InGaAlP3 (indium gallium aluminum phosphide) in No. 8 by GFN1-xTB (tight binding) -> elastic-constant Debye temperature TD 356.2 K
ordered InP0.75As0.25 in No. 38 by MACE-MPA-0+D3(BJ) (machine-learned potential) -> elastic-constant Debye temperature TD 257.1 K
GaAs (gallium arsenide) in No. 194 by GFN1-xTB (tight binding) -> elastic-constant Debye temperature TD 200.3 K; vs expt.: GaAs (zincblende, F-43m): Debye temperature = 344 K (300 K)
MgCdZn2O4 (magnesium cadmium zinc oxide) in No. 25 by DFT (LDA) -> elastic-constant Debye temperature TD 360.1 K